Simulation summary

Crystal & System & Theory & r(Ge-Si), bond formed, in the product geometry [Å] & r(H-Si), bond formed, in the product geometry [Å] \\
\hline
clean Si(001)-2×1 & reaction Ge2H6(g) → Ge2H5* + H* (dissociative adsorption) at neighbouring atoms of two dimers in one row (bare Si and bare Si), 2.36 nm² cell & r2SCAN+rVV10 & 2.38 & 1.50 \\